polar orthorhombic (Pca21) HfO2 with Y on 6.25% of the cation sites and compensating vacancies on 1.56% of the O sites ((111) film at -2% biaxial strain, one quasi-random Hf30Y2O63 cell, uniform polarization reversal through the tetragonal structure) was studied in HSE06 on r2SCAN+rVV10 geometries, where its calculated band gap (at the transition state) equals 5.41 eV.
The band of the Mo-Cl stretch of Cl bonded to Mo (one mode per cell) at the reacting site after the step MoO2Cl2 → MoO2Cl* + Cl* on clean Cu(100) (slab model with a cell area of 1.0 nm²) was studied in r2SCAN+rVV10 (remark: not checked against measurements; the product may have lower forms), where its infrared intensity (per cell, field normal to the surface) equals 39 km/mol.
the reaction ZrF4(g) + SiH2Cl2(g) → Zr(SiHCl2)F3(g) + HF(g) was studied in CCSD(T)//ωB97X-D3(BJ) (remark: not checked against measurements; the saddle lies below the separated products; its basis overbinds saddles with such heavy atoms, so the barrier is probably too low), where its activation enthalpy at 298 K (from separated reactants, singlet path) equals 202.4 kJ/mol.
Within DD-RSH-CAM, an As substitutional on Bi in rhombohedral bismuth selenide [R-3m] (remark: this method missed its lab check) is found to have an only stable charge of 0.00 e.